Si (Fd-3m) with Be on 0.781% of the Si sites (3.9×10²⁰ cm⁻³), periodic array of neutral dopants, at the undoped r2SCAN lattice, no spin-orbit coupling by HSE06 on r²SCAN geometries (remark: not checked against measurements; the mass is rough, as the band is strongly mixed) => v_doped/v_undoped (band velocity at the Fermi surface, supercell folding corrected) 0.94
HZO (space group Pc), Sr_Hf-Y_Hf complex, polar orthorhombic phase, Hf and Zr in alternate (001) planes, charge 0, spin 1/2, about C1 symmetry, nucleus: Zr with 7 O at 2.08 to 2.30 Å, 2.11 Å from the atom with the most spin by DFT-HSE06 (remark: a lower, rearranged state exists; the isotropic part is numerically unsure by about 3 MHz; the isotropic part lacks core polarization) => smallest-magnitude principal value of the ⁹¹Zr hyperfine tensor 11.2 MHz, zirconium-91 principal hyperfine coupling (intermediate in magnitude) 11.3 MHz, largest-magnitude principal value of the ⁹¹Zr hyperfine tensor 12.5 MHz
tetragonal (P42/nmc) Hf0.75Zr0.25O2 with Gd on 12.5% of the cation sites and compensating vacancies on 3.12% of the O sites, stress-free, one quasi-random Hf21Zr7Gd4O62 cell by r²SCAN+rVV10 (remark: not checked against measurements; nearer to cubic than to tetragonal) => smallest of the three pseudocubic lattice parameters 5.118 Å, length of the middle pseudocubic axis 5.125 Å, maximum pseudocubic lattice parameter 5.127 Å
free-standing (-111) slab of monoclinic (P21/c) ZrO2 with 6 cation layers, with 2 H2O taken up on each face, doped with 1 Al for Zr and 1 interstitial H per 44 Å² cell, dopants in the second cation layer by PBEsol on r²SCAN+rVV10 geometries (remark: the same calculation in r2SCAN+rVV10 missed its lab check) => energy change on moving Al from the slab center to the given site (negative if downhill) -0.104 eV per Al
In dangling bond (backed by two P and one O) with added OH near the interface of Al2O3 on In-terminated InP(001), 0.4 Å below interface 1 on the InP side, top Al2O3/cation-terminated InP(001) interface by DFT-r2SCAN (remark: one site in one model; includes a wider rearrangement of the stack; the site was built around H, so may be tight; a lower structure may be missing; the passivant also bonds to other atoms; not checked against measurements) => Eb(OH) relative to the isolated OH radical, Eb > 0 if bound, EF = EV of InP 3.17 eV, ΔEb (positive if bound) vs. free •OH, EF = (E_VBM + E_CBM)/2 of InP 3.67 eV
aluminum nitride, O_N-Zr_Al complex, charge -1, spin 1/2, about Cs symmetry, nucleus: Zr with 1 O at 2.11 Å and 4 N at 2.11 to 2.80 Å, part of the defect and with the most spin by r²SCAN on HSE06 geometries (remark: not checked against measurements) => e²qQ/h (⁹¹Zr) 25.4 MHz
4H-silicon carbide (space group P6_3mc), Ge_Si-S_C complex, at h-C and h-Si lattice sites, total magnetization 0 μB for q = +2 and 1 μB for q = +1 by DFT-r2SCAN (remark: the pair isn't bound at some charges) => ΔQ (+2/+1) 1.29 amu^½ Å, largest single-atom relaxation between charge states +2 and +1 0.20 Å
h-BN (space group P63/mmc), Be on B's site, net spin 1 μB at charge 0 and 0 μB at charge -1 by DFT-HSE06 (remark: from an extrapolated curve; such barriers missed their lab check, and real ones can be far lower) => classical hole trapping barrier from configuration-coordinate potential energy curves, defect charge -1 before capture 0.17 eV, Marcus hole-capture barrier, q = -1 0.10 eV